Simulation summary

According to rev-vdW-DF2 + harmonic transition-state theory, P migration at Mo(111) (toward the bulk) (P coverage 1.9 nm⁻², inward, lowest-energy surface site → lowest-energy site at 2.15–4.3 Å depth) (remark: not checked against measurements; run without spin, though it may be magnetic; the saddle leads to a state with a displaced host atom) has a log₁₀ k (T = 200 °C, k in s⁻¹) of -49.7, a log₁₀ k (T = 300 °C, k in s⁻¹) of -38.9 and a log₁₀ k (T = 400 °C, k in s⁻¹) of -31.4.

According to BEEF-vdW + harmonic transition-state theory on rescaled rev-vdW-DF2 geometries and vibrations, near-surface F diffusion into the Si-terminated PtSi(011) slab (b < a < c, 1.3×10¹⁴ F atoms/cm², inward from the best on-surface site to the best site in the top 2.37 Å) (remark: not checked against measurements; the saddle leads to a state with a displaced host atom) has a log₁₀ k (T = 200 °C, k in s⁻¹) of -34.3, a log₁₀ k (T = 300 °C, k in s⁻¹) of -26.1 and a log₁₀ k (T = 400 °C, k in s⁻¹) of -20.4.

According to r²SCAN+rVV10 + harmonic transition-state theory on rescaled rev-vdW-DF2 geometries and vibrations, F migration toward the Si-terminated (021) face of ZrSi2 from below (axes c < a < b, the most weakly bound atom of an adsorbed layer of 9.8 F atoms/nm² (6 per cell), with the others left on the surface, from its most stable site up to 2.58 Å deep to that on the surface) (remark: not checked against measurements; metastable, as a structure with a displaced host atom lies lower; a whole plane shifted sideways, so it may depend on the slab's size; a lower minimum on the inner side makes the barrier from there higher; the saddle leads to a state with another adatom moved) has a log₁₀ k (T = 200 °C, k in s⁻¹) of -2.8, a log₁₀ k (T = 300 °C, k in s⁻¹) of -0.1 and a log₁₀ k (T = 400 °C, k in s⁻¹) of 1.8.

According to rev-vdW-DF2 + harmonic transition-state theory, outward hopping of N atoms at the Al-terminated (001) facet of θ-CuAl2 (most weakly bound atom of a 5.5 atoms/nm² N adlayer (4 per cell), the rest remaining adsorbed, from its most stable site at a depth of 2.15–5 Å to its most stable subsurface site within 2.15 Å of the surface) (remark: not checked against measurements) has a log₁₀ k (T = 200 °C, k in s⁻¹) of 2.0, a log₁₀ k (T = 300 °C, k in s⁻¹) of 3.9 and a log₁₀ k (T = 400 °C, k in s⁻¹) of 5.3.

At the transition-state theory on r²SCAN+rVV10 level, the reaction Si-OH + CH3OH → Si-OCH3 + H2O of one molecule with one Si-OH bond in Si36O75H6 model of amorphous SiO2 with a 1:6 OH-to-Si ratio (at one typical 1.61 Å bond of the attacked SiO4 unit, leaving O attached to 1 H and 1 Si, its other bond at 122° to this one) (remark: not checked against measurements; the glass is a bond-switching model; may be several orders of magnitude too high; the highest of 2 saddles; no tunnelling or back reaction) shows a decadic logarithm of the rate coefficient in s⁻¹ for a molecule in the site neighbouring the bond at 25 °C of -8.5 and a log10(r/s⁻¹) for the per-bond rate r at 25 °C and an equilibrium gas pressure of 1 bar of -15.9.

According to rev-vdW-DF2 + harmonic transition-state theory, S migration at Ta(110) (toward the bulk) (S coverage 1.6 atoms/nm², from the most stable surface site to the most stable subsurface site up to 2.15 Å deep) (remark: not checked against measurements; the saddle leads to a state with a displaced host atom) has a log₁₀ k (T = 200 °C, k in s⁻¹) of -23.1, a log₁₀ k (T = 300 °C, k in s⁻¹) of -17.0 and a log₁₀ k (T = 400 °C, k in s⁻¹) of -12.6.

At the RPBE + harmonic transition-state theory on rescaled rev-vdW-DF2 geometries and vibrations level, S migration toward the Si/Ti-terminated (0001) face of Ti5Si3 from just beneath it (from the preferred subsurface site in the top 2.15 Å to the preferred adsorption site, at 2.1 S atoms per nm²) (remark: not checked against measurements) shows a log₁₀ k (T = 200 °C, k in s⁻¹) of -13.7, a log₁₀ k (T = 300 °C, k in s⁻¹) of -9.1 and a log₁₀ k (T = 400 °C, k in s⁻¹) of -5.8.

According to rev-vdW-DF2 + harmonic transition-state theory, outward O diffusion at the mixed Si/Ti-terminated (131) surface of C54-TiSi2 (axes a < b < c, the most weakly bound atom of an adsorbed layer of 5.4 O atoms/nm² (4 per cell), with the others left on the surface, from its most stable site 2.15 to 4.3 Å deep to that up to 2.15 Å deep) (remark: not checked against measurements) has a log₁₀ k (T = 200 °C, k in s⁻¹) of 12.3, a log₁₀ k (T = 300 °C, k in s⁻¹) of 12.4 and a log₁₀ k (T = 400 °C, k in s⁻¹) of 12.5.

At the rev-vdW-DF2 + harmonic transition-state theory level, outward migration of B at the δ-Ni2Si(100) surface with Ni termination (b < a < c, B coverage 1.9 nm⁻², from the lowest-energy site at 2.15–4.3 Å depth to that at ≤ 2.15 Å) (remark: not checked against measurements; a host atom moved far off its site; metastable, as a structure with a displaced host atom lies lower; a whole plane shifted sideways, so it may depend on the slab's size) shows a log₁₀ k (T = 200 °C, k in s⁻¹) of 7.0, a log₁₀ k (T = 300 °C, k in s⁻¹) of 8.0 and a log₁₀ k (T = 400 °C, k in s⁻¹) of 8.7.

According to r²SCAN+rVV10 + harmonic transition-state theory on rescaled rev-vdW-DF2 geometries and vibrations, inward diffusion of Si at the Al-terminated Al3Ti(110) surface (1.4 Si atoms/nm², from its most stable site on the surface to that up to 2.15 Å deep) (remark: not checked against measurements; metastable, as a structure with a displaced host atom lies lower; a lower minimum on the outer side makes the barrier from there higher; the saddle leads to a state with a displaced host atom) has a log₁₀ k (T = 200 °C, k in s⁻¹) of -5.9, a log₁₀ k (T = 300 °C, k in s⁻¹) of -2.7 and a log₁₀ k (T = 400 °C, k in s⁻¹) of -0.5.

According to rev-vdW-DF2 + harmonic transition-state theory, near-surface S diffusion into the Si-terminated IrSi(011) slab (b < a < c setting, S coverage 1.3 nm⁻², lowest-energy site ≤ 2.15 Å deep → lowest-energy site 2.15–4.3 Å deep) (remark: not checked against measurements; metastable, as a structure with a displaced host atom lies over 1 eV lower; a whole plane shifted sideways, so it may depend on the slab's size) has a log₁₀ k (T = 200 °C, k in s⁻¹) of 0.2, a log₁₀ k (T = 300 °C, k in s⁻¹) of 2.5 and a log₁₀ k (T = 400 °C, k in s⁻¹) of 4.1.

According to transition-state theory on r²SCAN+rVV10, the reaction Si-C + CH3OH → Si-OCH3 + H-C of one molecule with one Si-C bond in amorphous SiOCN with 11% H (modelled as Si40O40N18C10H14) (at one 1.84 Å bond picked as typical, with the attacked Si bonded to 1 O and 3 C, and the leaving C to 2 H and 2 Si at angles of 105°, 109° and 114° to the bond) (remark: not checked against measurements; the glass is a bond-switching model; may be several orders of magnitude too high; no tunnelling or back reaction) has a decadic logarithm of the rate coefficient in s⁻¹ for a molecule in the site neighbouring the bond at 25 °C of -45.9 and a log10(r/s⁻¹) for the per-bond rate r at 25 °C and an equilibrium gas pressure of 1 bar of -45.9.

According to r²SCAN+rVV10 + harmonic transition-state theory on rescaled rev-vdW-DF2 geometries and vibrations, inward diffusion of H at the Pd(111) surface (the most weakly bound atom of an adsorbed layer of 15.1 H atoms/nm² (9 per cell), with the others left on the surface, from its most stable site on the surface to that up to 2.15 Å deep, no tunneling) (remark: not checked against measurements) has a log₁₀ k (T = 200 °C, k in s⁻¹) of 7.5, a log₁₀ k (T = 300 °C, k in s⁻¹) of 8.5 and a log₁₀ k (T = 400 °C, k in s⁻¹) of 9.2.

At the transition-state theory on ωB97M(2)//PBE0-D3(BJ) with Lindemann falloff level, the gas-phase reaction CH3CH2N(CH3)CH3 → HN(CH3)2 + C2H4 (remark: the same calculation in ωB97M-V missed its lab check on main-group rates) shows a log10 k(T, p) in s⁻¹ for T = 300 °C, p = 100 Pa, bath gas N2 of -11.7.

According to transition-state theory on r²SCAN+rVV10, the reaction La-O + NH3 → La-NH2 + H-O of one molecule with one La-O bond in glassy La2O3 (at one representative 2.46 Å La–O bond, attacked La coordinated by 7 O, leaving O by 4 La at 104°, 106° and 135° to that bond) (remark: not checked against measurements; a learned potential made the glass; other bonds change too; the search is unsure in glasses with a metal; includes the molecule's move from another atom, where it may react more easily; the attacked bond doesn't fully break; no tunnelling or back reaction) has a decadic logarithm of the rate coefficient in s⁻¹ for a molecule in the site neighbouring the bond at 400 °C of 5.6 and a decadic logarithm of the rate coefficient in s⁻¹ for a molecule in the site neighbouring the bond at 900 °C of 9.0.

At the RPBE + harmonic transition-state theory on rescaled rev-vdW-DF2 geometries and vibrations level, inward diffusion of N into Si-terminated hexagonal MoSi2(10-11) (θ_N = 5.6 nm⁻² (4 atoms/cell), least-bound adatom, IS: lowest on-surface minimum, FS: lowest subsurface minimum at depth ≤ 2.15 Å, rest of the adlayer still adsorbed) (remark: not checked against measurements; the layer reconstructs the surface, and other reconstructions may be lower; metastable, as a structure with another adatom moved lies lower; a whole plane shifted sideways, so it may depend on the slab's size; a lower route may have been missed; the saddle leads to a state with another adatom moved) shows a log₁₀ k (T = 200 °C, k in s⁻¹) of 2.3, a log₁₀ k (T = 300 °C, k in s⁻¹) of 4.1 and a log₁₀ k (T = 400 °C, k in s⁻¹) of 5.4.

At the transition-state theory on r²SCAN+rVV10 level, the reaction Zr-O + H2S → Zr-SH + H-O of one molecule with one Zr-O bond in amorphous ZrO2 (at one 1.96 Å bond picked for a low product, with the attacked Zr bonded to 6 O, and the leaving O to 2 Zr at an angle of 146° to the bond) (remark: not checked against measurements; a learned potential made the glass; other bonds change too; may be several orders of magnitude too high; the search is unsure in glasses with a metal; no tunnelling or back reaction) shows a decadic logarithm of the rate coefficient in s⁻¹ for a molecule in the site neighbouring the bond at 25 °C of 5.3 and a log10(r/s⁻¹) for the per-bond rate r at 25 °C and an equilibrium gas pressure of 1 bar of -19.1.

At the rev-vdW-DF2 + harmonic transition-state theory level, O migration at Ru(0001) (toward the bulk) (10.5 O/nm² adlayer (6/cell), weakest-bound atom, subsurface ≤ 2.15 Å deep → 2.15–4.3 Å deep, most stable site of each range, rest on the surface) (remark: not checked against measurements) shows a log₁₀ k (T = 200 °C, k in s⁻¹) of -9.2, a log₁₀ k (T = 300 °C, k in s⁻¹) of -5.3 and a log₁₀ k (T = 400 °C, k in s⁻¹) of -2.5.

According to rev-vdW-DF2 + harmonic transition-state theory, N in-diffusion at Si/Ti-terminated TiSi(210) (axes b < c < a, 1.0 N atoms/nm², from its most stable site up to 2.15 Å deep to that 2.15 to 4.3 Å deep) (remark: not checked against measurements) has a log₁₀ k (T = 200 °C, k in s⁻¹) of -3.0, a log₁₀ k (T = 300 °C, k in s⁻¹) of -0.2 and a log₁₀ k (T = 400 °C, k in s⁻¹) of 1.8.

According to transition-state theory on r²SCAN+rVV10, the reaction Si-O + H2 → Si-H + H-O of one molecule with one Si-O bond in glassy Si4O5N2 (for one representative 1.62 Å Si–O bond, attacked Si coordinated by 3 O and 1 N, leaving O by 2 Si, Si–O–Si angle 124°) (remark: not checked against measurements; a learned potential made the glass; may be several orders of magnitude too high; the attacked bond doesn't fully break; no tunnelling or back reaction) has a decadic logarithm of the rate coefficient in s⁻¹ for a molecule in the site neighbouring the bond at 25 °C of -34.2 and a log10(r/s⁻¹) for the per-bond rate r at 25 °C and an equilibrium gas pressure of 1 bar of -38.0.